Calculated properties

At the PBE level, rhombohedral Np3Pd2BiAs2 (space group R-3m, #166) shows a maximum atomic magnetic moment μ_max of 3.76 μB, a Js of 0.74 T, an abs((N_↑ − N_↓)/(N_↑ + N_↓)) at EF of 100 % and an energy of the lowest non-ferromagnetic order relative to the ferromagnetic state of 18 meV per magnetic atom.

According to r2SCAN, Mn8Co5Pd3 (space group Pm-3m) (remark: the magnetic order is undecided) has a net spin moment of 2.27 Bohr magnetons per atom.